DFT results

We ran DFT-HSE06 on BiCe2NO [I-4m2, #119] and found that its calculated band gap Eg is 0.00 eV.